Simulation summary

RPBE run on ScInN2 (space group R-3m) (remark: without LO-TO splitting) finished: top optical phonon = 552 cm⁻¹